AuNiSb [F-43m, #216], V_Sb× center, 24-atom supercell, elemental reference states by r2SCAN+SOC -> formation energy 2.4 eV
Sr2MgSn (1 1 0) surface [Fm-3m, #225], t_film = 14.2 Å by r2SCAN -> mean distance to the nearest neighbour 3.463 Å, distance between the film's outermost nuclei 11.84 Å, shortest distance between two atoms 3.395 Å
V6Co5Ir [Immm] by PBEsol+DMFT -> largest lasting moment of a d shell in the paramagnet 0.875 μB, largest instantaneous moment of a d shell 1.965 μB, mass enhancement of the quasiparticles 2.170
CaMg2Pd9 [P4/mmm], Ni substituting for Pd (site 3 of 4), 1 in 18 by PBEsol -> substitution energy 0.5 eV
Pd5In2Ge (1 0 0) surface [Pbam, #55], t_film = 11.2 Å by r2SCAN -> surface energy 1.0 J/m²
ordered W0.5Mo0.5Si [P4mm, #99], Mn_Mo center, 1 in every 8 substituted by HSE06 -> density of states within about 0.4 eV of the Fermi level 0.272 states/eV per atom
MgFe6Ge4, (0001) slab, slab thickness of about 13 Å, indexed in the ordered cell, Ge atoms nearest the surface replaced with Si by PBEsol -> net magnetic moment 0.9 μB per atom
L12 CrPt3 (1 1 1) surface, t_film = 6.7 Å by PBEsol -> surface energy 2.1 J/m²
CdGaNO [Pca2_1, #29] by OFR2 -> theoretical widest gap near the Fermi level 0.531 eV, theoretical gap between filled and empty levels 0.531 eV
Ba2AgGa4Ge3 [C222, #21] by SCAN+rVV10 -> density of states within about 0.4 eV of the Fermi level 0.342 states/eV per atom
In5AlSb6 [P3m1, #156], Li_i× center, 36-atom supercell, elemental reference states by MACE-MPA-0 (machine-learned potential) -> formation energy -0.2 eV
Li2TlAsS4 (1 0 0) surface [I-42m, #121], t_film = 6.6 Å by PET-MAD-S 1.6 (machine-learned potential) -> surface energy 0.3 J/m²
Y6Ge2As3Se [P-1, #2], As_Ge× center, 36-atom supercell, elemental reference states by PBEsol -> formation energy -1.7 eV
Ta3AlC2 [P6_3/mmc, #194], Li_Al center, 1 in every 8 substituted by HSE06 -> density of states within about 0.4 eV of the Fermi level 0.236 states/eV per atom
MnPd10 (0 0 1) surface [C2/m, #12], t_film = 5.9 Å by r2SCAN (remark: doubtful) -> surface energy 1.8 J/m²
SrAsF [Cmcm, #63] by r2SCAN -> lattice constant a 4.249 Å, lattice constant b 13.93 Å, lattice constant c 4.197 Å, density 4.853 g/cm³, mean distance to the nearest neighbour 2.474 Å, mean distance from As to its 2 nearest neighbours 2.462 Å
Hf4CN [Cmmm], Ta substituting for Hf (next to 2 C and 1 N), 1 in 16 by PBEsol -> substitution energy 0.2 eV
FeCo3Ni2 (1 0 0) surface [C2/m, #12], t_film = 10.4 Å by HSE12s (remark: doubtful: the run may have ended in a false, metastable or unconverged electronic or spin state) -> work function 3.7 eV
K3CuC4N4 [R3c, #161], N_C× center (3-fold site), simulation box of 24 atoms by r2SCAN+rVV10 -> net spin moment of the cell 1 μB, largest spin moment on one atom 0.195 μB
GeS2 [Fdd2], Ir substituting for Ge (site 1 of 2), 16.7% Ir by PBEsol -> net spin moment of the cell 1 μB, largest spin moment on one atom 0.349 μB
RuPdGa2 [Fm-3m], (110) surface, 10.7 Å film by LDA -> work function 5.1 eV
GaSe (gallium selenide) [Amm2, #38] by r2SCAN+D3(BJ) -> theoretical band gap 1.4 eV [measured: GaSe (phase not stated): band gap = 2.09 eV (298 K)]
Ti5WMn4 [P4/mmm, #123], Mn_W× center, simulation box of 40 atoms by PBEsol (remark: doubtful: the cells may be in different spin or electronic states, so their differences needn't come from the stated change) -> density of states within about 0.4 eV of the Fermi level 1.187 states/eV per atom, net spin moment of the cell 4.108 μB
Sn3P4 (11-20) surface [R-3m, #166], t_film = 10.2 Å by r2SCAN+D3(BJ)-ATM -> surface energy 0.6 J/m²